Computed values

Formula; Symmetry; System; Theory; Remark; Result; experiment
Li4NbFe3O12; P2; Mn substituting for Fe (site 2 of 3), 1 in 6; r²SCAN+rVV10; not the ground state; "net spin moment of the cell 19 μB; largest spin moment on one atom 2.563 μB"; -
TaB₂(100) slab; No. 141; 7.9 Å film; HISS; -; calculated band gap 0.00 eV; bulk TaB2 (phase not stated): band gap 0 eV (metallic, no gap)
AgNbHf; No. 129; -; GAM; -; formation energy 0.03 eV per atom; -
GaCuPdHf(110) slab; No. 216; 6.6 Å film; HSE06; doubtful: it includes the strain energy of another functional's geometry; surface energy 1.68 J/m²; -
Rh2O3(II)-type Al₂O₃; -; Hg substitutional on Al, 1 in 16; BEEF-vdW; doubtful: the cell isn't fully relaxed; "net spin moment of the cell 0.999 μB; largest spin moment on one atom 0.183 μB"; -
Al₄RhPt₃; No. 229; -; PBEsol; -; volume 14.0 Å³ per atom; -
Sn₃ScMg₂; No. 65; -; PBEsol; -; lowest optical phonon at the zone centre (negative if imaginary) 77.56 cm⁻¹; -
In₂Pd₁₂ZrHf; No. 139; -; PET-OMat-S (machine-learned potential); -; formation energy -0.69 eV per atom; -
Ir₅Sc₆Mg(001) slab; No. 71; 6.9 Å film; PBEsol; -; surface energy 1.90 J/m²; -
SnZnAu₂Sr(100) slab; No. 119; 4.4 Å film; SG4; doubtful: it includes the strain energy of another functional's geometry; surface energy 0.88 J/m²; -
MoZr₂Ti₂C₅; No. 160; Hf substitutional on Zr (site 1 of 2), 1 in 8; r²SCAN+SOC; -; density of states within about 0.4 eV of the Fermi level 0.242 states/eV per atom; -
Sn₃IrCa(100) slab; No. 107; 4.7 Å film; HSE06; -; work function 4.05 eV; -